Simulation summary

PBEsol+U predicts that Co2BaP2O8 in R-3 has a largest spin moment on one atom of 2.706 μB.
PBEsol+DMFT gives gallium at the silicon position (5-fold site) in Ir4VLa2Si3 in P-4m2 (1 in 9) a largest lasting moment of a d shell in the paramagnet of 0.556 μB and a largest instantaneous moment of a d shell of 1.894 μB.